DFT results

Formula & Space group & Theory & Remark & Result \\
\hline
tetragonal Pb₂MnO₆ & P4₂/mnm & r2SCAN+U & - & largest site-resolved magnetic moment 2.67 μB; Js 0.31 T; FM stabilisation energy against the most favourable competing order 5 meV per magnetic atom \\
monoclinic TlSr₂MoReTcO₁₂ & C2/c & r2SCAN & the magnetic order is undecided & largest site-resolved magnetic moment 0.41 μB; Js 0.04 T; FM stabilisation energy against the most favourable competing order 0.0 meV per magnetic atom \\
trigonal Sc₄TaN₄ & P3m1 & r2SCAN & the magnetic order is undecided & largest site-resolved magnetic moment 0.15 μB; Js 0.10 T; magnitude of the spin polarisation P at the Fermi energy 5 %; FM stabilisation energy against the most favourable competing order 0.0 meV per magnetic atom \\
tetragonal AlCr₂O₆ & P4₂/mnm & r2SCAN & - & largest site-resolved magnetic moment 1.56 μB; Js 0.42 T; magnitude of the spin polarisation P at the Fermi energy 100 %; FM stabilisation energy against the most favourable competing order 63 meV per magnetic atom \\
cubic V₄Mn₃Fe & Im-3m & r2SCAN & - & largest site-resolved magnetic moment 2.81 μB; Js 0.15 T; magnitude of the spin polarisation P at the Fermi energy 7 % \\
hexagonal Ba₅Pb₃ & P6₃/mcm & r2SCAN+rVV10 & - & largest site-resolved magnetic moment 0.19 μB; Js 0.05 T; magnitude of the spin polarisation P at the Fermi energy 50 %; FM stabilisation energy against the most favourable competing order 4.2 meV per magnetic atom \\
monoclinic Mn₂AuTe₆ & P2₁/c & r2SCAN & - & largest site-resolved magnetic moment 4.31 μB; Js 0.00 T; magnitude of the spin polarisation P at the Fermi energy 4 %; FM stabilisation energy against the most favourable competing order -33 meV per magnetic atom \\
CsY10O10 & I4/mmm & r2SCAN+rVV10 & the magnetic order is undecided & largest site-resolved magnetic moment 0.17 μB; Js 0.02 T; magnitude of the spin polarisation P at the Fermi energy 5 % \\
monoclinic BiRuO₄ & P2₁/c & r2SCAN & - & largest site-resolved magnetic moment 1.26 μB; Js 0.00 T; FM stabilisation energy against the most favourable competing order -162 meV per magnetic atom \\
cubic UPt₄Au & F-43m & r2SCAN & - & largest site-resolved magnetic moment 1.98 μB; Js 0.00 T; magnitude of the spin polarisation P at the Fermi energy 0.00 %; FM stabilisation energy against the most favourable competing order -8 meV per magnetic atom \\
trigonal Co₁₇Ag₂₀GaGe₃ & P-3 & r2SCAN & the magnetic order is undecided & largest site-resolved magnetic moment 1.91 μB; Js 0.57 T; magnitude of the spin polarisation P at the Fermi energy 45 %; FM stabilisation energy against the most favourable competing order 0.0 meV per magnetic atom \\
triclinic Li₂V₇Si₄S₁₆ & P1 & r2SCAN+rVV10 & - & largest site-resolved magnetic moment 2.36 μB; Js 0.00 T; FM stabilisation energy against the most favourable competing order -26 meV per magnetic atom \\
Ba5VMo4O20 & P-1 & r2SCAN+U & the magnetic order is undecided & largest site-resolved magnetic moment 0.60 μB; Js 0.00 T \\
orthorhombic Mn₅Co₆Al & Cmmm & r2SCAN & - & largest site-resolved magnetic moment 2.97 μB; Js 1.70 T; magnitude of the spin polarisation P at the Fermi energy 94 %; FM stabilisation energy against the most favourable competing order 34 meV per magnetic atom \\
Mg17Co3O20 & I4/m & HSE06 & - & largest site-resolved magnetic moment 2.62 μB; Js 0.00 T; FM stabilisation energy against the most favourable competing order -8 meV per magnetic atom \\
tetragonal WFePt₂ & P4/mmm & r2SCAN & - & largest site-resolved magnetic moment 2.99 μB; Js 0.00 T; magnitude of the spin polarisation P at the Fermi energy 0.00 %; FM stabilisation energy against the most favourable competing order -200 meV per magnetic atom \\